Computed values

[rev-vdW-DF2] interstitial H in the Mo(111) subsurface, H areal density 1.9 nm⁻², energetically preferred site in the top 2.15 Å of the solid: wavenumber ν̃ of the lowest of three localised hydrogen vibrations in a static lattice = 971 cm^-1, middle of the three vibrational frequencies of H (host atoms fixed) = 1332 cm^-1, frequency ν of the stiffest of the three localized H modes with the host held fixed = 1462 cm^-1